formula  symmetry  system  functional  highest long-lived on-site d-electron moment in the paramagnetic (PM) phase [μ_B]  largest instantaneous d-shell moment m<sub>inst</sub> [μ_B]
CrNi<sub>3</sub>Te<sub>4</sub>  P-43m  V<sub>Cr</sub><sup>0</sup>, supercell size: 32 atoms  PBEsol+DMFT  0.742  2.301
VIn31  I4/mmm  -  PBEsol+DMFT  3.456  3.618
Mg<sub>2</sub>RhCoSb<sub>2</sub>  C2/c  -  PBEsol+DMFT  0.588  1.424
MnSnS<sub>4</sub>  -  V<sub>Sn</sub><sup>0</sup> in a sheet, supercell size: 36 atoms  PBEsol+DMFT  3.348  3.563